Simulation summary

| formula | case | method | theoretical electronic bandgap at the Gamma point (periodic sheet, 92 atoms) [eV] |
|---|---|---|---|
| one Xe atom on free-standing monolayer h-BN with a 13-atom hole (the three rings about one B) whose 9 rim atoms each carry one H | activated complex for permeation | r2SCAN+rVV10 | 5.02 |